Calculated properties

4H-silicon carbide (P6₃mc, no. 186) (P63mc starting geometry (form 2)) was studied in vdW-DF-cx (remark: doubtful: it includes the strain energy of another functional's geometry), where its energy relative to the P3m1 phase equals -0.09 meV/atom.